Crystal & Symmetry & System & Method & Remark & Ionization potential (IP) [eV] \\
\hline
Hf$_{2}$Pt$_{2}$S$_{3}$Se$_{5}$ & - & As-on-S substitution (site 1 of 3) in a sheet, 1 of 9 replaced & HSEsol & - & 6.13 \\
SnPtS2Se2 & C2/m & sheet, 2 layers & mTASK & - & 5.88 \\
LiBeAs & P63mc & (11-20) surface, 3.8 Å film & DFT-r2SCAN & - & 3.94 \\
Cs$_{4}$KH$_{5}$ & R$\bar{3}$m, No. 166 & (11$\bar{2}$0) face, 8.6 Å thick film & GAM & - & 3.05 \\
Cs$_{2}$VF$_{4}$ & I4/mmm, No. 139 & (100) face, 10.6 Å thick film & r²SCAN+D3(BJ)-ATM & not the ground state & 1.41 \\
InAl3P3As & Cm & (010) surface, 7.9 Å film & DFT-r2SCAN & - & 5.81 \\
orthorhombic bismuth iron oxide & - & (100) face, 8.3 Å thick film & DFT-HSE06 & not the ground state & 6.11 \\
CaLaPTe & R3m, No. 160 & (11$\bar{2}$0) face, 6.5 Å thick film & DFT-PBEsol & - & 3.67 \\
NaHS & R3m & (11-20) surface, 6.6 Å film & DFT-PBEsol & - & 5.37 \\
Fr$_{2}$NaAsBr$_{6}$ & Fm$\bar{3}$m, No. 225 & (110) face, 15.6 Å thick film & DFT-PBEsol & - & 6.09 \\
InGaSe$_{3}$ & Cmc2$_{1}$, No. 36 & 2D form, 1-layer-thick film & HSEsol & - & 6.72 \\
RbAuS2 & P4/mbm & (101) surface, 14.5 Å film & r²SCAN+SOC & - & 4.50 \\
hexagonal tripotassium bismuthide & P6$_{3}$/mmc, No. 194 & (0001) face, 16.3 Å thick film & MS1 & - & 2.36 \\
Ba$_{2}$Au$_{2}$Sn & Immm, No. 71 & (010) face, 6.4 Å thick film & r²SCAN+SOC & - & 2.99 \\
Sc$_{2}$S$_{3}$ (discandium trisulfide) & Fddd, No. 70 & (010) face, 10.3 Å thick film & DFT-r2SCAN & - & 5.83 \\
Rb$_{2}$LiRhH$_{6}$ & P$\bar{3}$m1, No. 164 & (11$\bar{2}$0) face, 8.9 Å thick film & r²SCAN+D3(BJ) & - & 4.51 \\
CaYIr & F$\bar{4}$3m, No. 216 & (110) face, 7.1 Å thick film & r²SCAN+D3(BJ)-ATM+SOC & - & 3.09 \\
GeSiN$_{2}$O & Cc, No. 9 & (010) face, 5.6 Å thick film & DFT-PBEsol & - & 6.41 \\
YClBr$_{2}$ & C2/m, No. 12 & 2D form, layer count 5 & optPBE-vdW & - & 7.57 \\
CsTiSeS$_{2}$ & P$\bar{1}$, No. 2 & (100) face, 21.5 Å thick film & GAM & - & 4.86 \\
wurtzite-derived Mg$_{2}$SbN$_{3}$ & Cmc2$_{1}$, No. 36 & (100) face, 10.3 Å thick film & DFT-HSE06 & - & 5.59 \\
InGa$_{3}$AlSb$_{5}$ & Cm, No. 8 & (010) face, 6.6 Å thick film & HISS+SOC & - & 5.19 \\
CsYCdBr$_{6}$ & P312, No. 149 & (11$\bar{2}$0) face, 10.7 Å thick film & optB88-vdW & - & 6.93 \\
Rb$_{4}$KI$_{5}$ & I4/mmm, No. 139 & (110) face, 14.5 Å thick film & DFT (LDA) & - & 5.85 \\